r2SCAN+rVV10 predicts that orthorhombic HfSi (001) with a cubic TiW (111) [bcc (111)] overlayer has an interface separation energy of 3.63 J m⁻², a closest atomic contact across the interface of 2.52 Å and a work function difference (TiW minus HfSi) of -0.519 eV.
r2SCAN+rVV10 predicts that Pm-3m BaMoO3(100) on Im-3m W(110) has an interface separation energy of 3.11 J m⁻², a closest atomic contact across the interface of 2.11 Å and a work function difference (BaMoO3 minus W) of -1.79 eV.